Calculated properties

Compound & System & Functional & Remark & Binding energy (positive if bound) relative to 4 separate atoms of interstitial H 7.9 Å into the Si (Fermi level at mid-gap of Si) [eV] \\
\hline
a Si vacancy with added 4 H near the interface of HfO2 on Si(001) & 3.1 Å into the Si from interface 1, the upper (001) face of Si against HfO2 & HSE & one site in one model; includes a wider rearrangement of the stack; its rebonding leaves an atom further out short of a bond; not checked against measurements & 7.67 \\